At the r2SCAN+rVV10 level, an Al atom (bonded to 3 Cl, and to O of the surface) of intact adsorbed AlCl3 on F-terminated monoclinic HfO2(001) (7.6 bridging F/nm²) (coverage 0.95 per nm²) (remark: one of several forms of this termination; the surface is metastable, as it has a lower form) shows a shortest bond length Al-Cl of 2.09 Å, a longest bond length Al-Cl of 2.23 Å, a bond length Al-O (to the surface) of 1.77 Å and a height above the adsorbate-free surface's top heavy atom of 1.6 Å.